| Formula | Symmetry | Case | Theory | Result | observed |
|---|---|---|---|---|---|
| rhombohedral Ba2AuAs | #166 | constrained to the Ba2AuP lattice | PBEsol+D3 | theoretical min. direct gap 0.480 eV | - |
| vacancy-ordered double perovskite Cs2PtCl6 | Fm-3m | at 3 GPa | PBEsol | cell parameter a 9.670 Å; mass density 4.948 g cm⁻³; avg. NN distance rNN 2.562 Å; shortest bond length from Pt to its first coordination sphere 2.316 Å; maximum first-shell Pt–neighbour separation r_max 2.316 Å; volumetric change -14.31 % | Cs2PtCl6 (Fm-3m) at ambient pressure: density 4.197 g/cm³; Cs2PtCl6 (cubic, Fm-3m) at ambient pressure: a = 10.19 Å (powder X-ray diffraction) |